diffusion of the pair of substitutional Cl and a vacancy on Si sites along the coincidence interface of tetragonal MoSi2(110) with N-terminated TiN(111), near-coincidence 4:9 cell, rotated through 0.1°, TiN layer under 0.9% and 0.6% in-plane strain
functional: r²SCAN
remark: this method missed its lab check; an idealized interface
E_m along [-111]: 2.55 eV
E_a for in-plane migration perpendicular to [-111]: 2.55 eV
lowest-direction migration energy relative to bulk: 1.03 eV
migration barrier in the easiest direction minus the bulk's, plus the segregation energy: -2.00 eV

VN (P-6m2), Nb migration by the interstitial mechanism
functional: r²SCAN
remark: not checked against measurements
migration energy in the (001) plane: 3.03 eV
upper bound on the migration barrier for three-dimensional diffusion: 3.41 eV
highest saddle-point energy along the Nb diffusion path relative to bulk Nb: 12.92 eV
energy cost of the true interstitial over the most stable form, where it replaces a host atom on its site: 2.46 eV
migration barrier for purely interstitial diffusion, without occupying a host lattice site: 2.57 eV

diffusion of the pair of substitutional Sn and a vacancy on Si sites along the Σ11 (113)[1-10] symmetric tilt grain boundary in fluorite NiSi2
functional: GGA-PBEsol
remark: not checked against measurements
E_m along [1-10]: 2.02 eV
E_m along [33-2]: 2.94 eV
lowest-direction migration energy relative to bulk: 0.67 eV
migration barrier in the easiest direction minus the bulk's, plus the segregation energy: -0.86 eV

orthorhombic TiSi2 (Cmcm), Au(i) migration, a < c < b
functional: PBEsol on r²SCAN geometries
remark: not checked against measurements
E_m along [100]: 1.42 eV
migration energy in the (010) plane: 1.43 eV
upper bound on the migration barrier for three-dimensional diffusion: 2.80 eV
highest saddle-point energy along the Au diffusion path relative to bulk Au: 5.39 eV

RuSi (Pm-3m), Ga migration by the vacancy mechanism, on Ru's site, paired with a vacancy of Ru
functional: PBEsol on r²SCAN geometries
remark: not checked against measurements; activation energies built on it missed their lab check
migration energy for three-dimensional diffusion: 3.69 eV
highest saddle-point energy for solute jumps, relative to the most stable solute–vacancy pair: 3.69 eV

diffusion of the interstitial B along the (211) twin boundary in C11b MoSi2
functional: RPBE
remark: not checked against measurements; some host atoms leave their sites in the lowest form
E_m along [1-20]: 1.01 eV
E_m along [21-5]: 1.01 eV
lowest-direction migration energy relative to bulk: -0.79 eV
migration barrier in the easiest direction minus the bulk's, plus the segregation energy: -1.94 eV

PtAl2 (Fm-3m), Cr migration by the vacancy mechanism, on Al's site, paired with a vacancy of Al
functional: optB86b-vdW on r²SCAN geometries
remark: not checked against measurements; activation energies built on it missed their lab check
migration energy for three-dimensional diffusion: 0.90 eV
highest saddle-point energy for solute jumps, relative to the most stable solute–vacancy pair: 0.78 eV

Ti3SiC2 (P63/mmc), Y migration by the vacancy mechanism, on Si's site, paired with a vacancy of Si
functional: PBEsol on r²SCAN geometries
remark: not checked against measurements; activation energies built on it missed their lab check
migration energy in the (001) plane: 0.93 eV
highest saddle-point energy for solute jumps, relative to the most stable solute–vacancy pair: 0.93 eV

hexagonal Ta5N6 (P63/mcm), Bi(i) migration
functional: PBEsol on r²SCAN geometries
remark: not checked against measurements; a lower path may be missing; may be a little too low, as the path may rely on the cell's periodic images
migration energy in the (001) plane: 3.43 eV
upper bound on the migration barrier for three-dimensional diffusion: 7.11 eV
highest saddle-point energy along the Bi diffusion path relative to bulk Bi: 11.02 eV
migration barrier for purely interstitial diffusion, without occupying a host lattice site: 13.51 eV

Pd2Si (P-62m), Al migration by the vacancy mechanism, on Pd's site, paired with a vacancy of Pd
functional: PBEsol on r²SCAN geometries
remark: not checked against measurements; activation energies built on it missed their lab check
migration energy in the (001) plane: 1.26 eV
upper bound on the migration barrier for three-dimensional diffusion: 1.67 eV
highest saddle-point energy for solute jumps, relative to the most stable solute–vacancy pair: 0.50 eV

NbSi2 (P6222), Mn migration by the interstitial mechanism
functional: r²SCAN
remark: not checked against measurements
E_m along [001]: 1.82 eV
migration energy for three-dimensional diffusion: 1.93 eV
highest saddle-point energy along the Mn diffusion path relative to bulk Mn: 4.00 eV

sinoite (Si2N2O), S(i) migration, path: the lowest for long-range travel along one line, charge 0
functional: GGA-PBEsol
remark: not checked against measurements
activation energy for migration: 0.70 eV

RhAl (Pm-3m), Ru migration by the vacancy mechanism, on Rh's site, paired with a vacancy of Rh
functional: PBEsol on r²SCAN geometries
remark: not checked against measurements; activation energies built on it missed their lab check
migration energy for three-dimensional diffusion: 4.04 eV
highest saddle-point energy for solute jumps, relative to the most stable solute–vacancy pair: 4.04 eV

Ti5Si3 (P63/mcm), Cr migration by the vacancy mechanism, on Ti's site, paired with a vacancy of Ti
functional: PBEsol on r²SCAN geometries
remark: not checked against measurements; activation energies built on it missed their lab check
E_m along [001]: 3.08 eV
upper bound on the migration barrier for three-dimensional diffusion: 4.05 eV
highest saddle-point energy for solute jumps, relative to the most stable solute–vacancy pair: 3.66 eV

cubic NiAl (Pm-3m), vacancy-assisted beryllium migration, substituting for Al, as a complex with a vacant Al site
functional: optB86b-vdW on r²SCAN geometries
remark: not checked against measurements; an upper bound; activation energies built on it missed their lab check
migration energy for three-dimensional diffusion: 1.85 eV
highest saddle-point energy for solute jumps, relative to the most stable solute–vacancy pair: 1.70 eV

orthorhombic MoN (Pnma), vacancy-assisted potassium migration, substituting for Mo, with an Mo vacancy partner, cell setting b < c < a
functional: PBEsol on r²SCAN geometries
remark: not checked against measurements; the perfect host can distort, which makes this less sure; a structure wasn't relaxed in its final electronic state; activation energies built on it missed their lab check
E_m along [010]: 3.16 eV
upper limit of the migration energy within the (100) plane: 3.37 eV
upper bound on the migration barrier for three-dimensional diffusion: 3.80 eV
highest saddle-point energy for solute jumps, relative to the most stable solute–vacancy pair: 0.13 eV

cubic RuTi (Pm-3m), vacancy-assisted germanium migration, substituting for Ti, as a complex with a vacant Ti site
functional: PBEsol on r²SCAN geometries
remark: not checked against measurements; an upper bound; activation energies built on it missed their lab check
migration energy for three-dimensional diffusion: 2.72 eV
highest saddle-point energy for solute jumps, relative to the most stable solute–vacancy pair: 1.94 eV

cubic IrAl (Pm-3m), vacancy-assisted osmium migration, starting from Os_Al + V_Al, lowest-energy pair with Os moved to the Ir site
functional: RPBE on r²SCAN geometries
remark: not checked against measurements; an upper bound; activation energies built on it missed their lab check
migration energy for three-dimensional diffusion: 2.02 eV
highest saddle-point energy for solute jumps, relative to the most stable solute–vacancy pair: 1.80 eV

orthorhombic IrSi (Pnma), vacancy-assisted magnesium migration, at a Si lattice site with a paired Si vacancy, cell axes ordered b < a < c
functional: optB86b-vdW on r²SCAN geometries
remark: not checked against measurements; an upper bound; activation energies built on it missed their lab check
E_m along [010]: 1.25 eV
upper bound on the migration barrier for three-dimensional diffusion: 1.92 eV
highest saddle-point energy for solute jumps, relative to the most stable solute–vacancy pair: 0.27 eV

diffusion of the pair of substitutional As and a vacancy on Si sites along the coherent interface of C54 TiSi2(001) with O-terminated α-quartz SiO2(0001), supercell of 1:1 surface unit cells, 0.1° in-plane rotation, -2.9% and -3.4% strain applied to SiO2, indexed with a < b < c
functional: r²SCAN
remark: this method missed its lab check; an idealized interface
E_m along [110]: 1.67 eV
E_a for in-plane migration perpendicular to [110]: 1.67 eV
lowest-direction migration energy relative to bulk: 0.97 eV
migration barrier in the easiest direction minus the bulk's, plus the segregation energy: -1.43 eV

W (Pm-3n), Mn migration by the interstitial mechanism
functional: PBEsol on r²SCAN geometries
remark: not checked against measurements; activation energies built on it missed their lab check
migration energy for three-dimensional diffusion: 0.83 eV

hexagonal Ta2AlC (P63/mmc), Ag(i) migration
functional: HSE06 on r²SCAN geometries
remark: not checked against measurements; a hybrid on so coarse a k-mesh is unreliable in a metal
migration energy in the (001) plane: 0.38 eV

diffusion of the pair of substitutional In and a vacancy on Al sites in bulk L12 Al3Sc
functional: r²SCAN
remark: not checked against measurements
diffusion barrier: 1.14 eV

diffusion of the interstitial F along the (112)[1-10] symmetric tilt grain boundary in θ-CuAl2
functional: RPBE
remark: not checked against measurements
E_m along [1-10]: 1.38 eV
E_m along [11-1]: 1.25 eV
lowest-direction migration energy relative to bulk: 0.98 eV
migration barrier in the easiest direction minus the bulk's, plus the segregation energy: 0.70 eV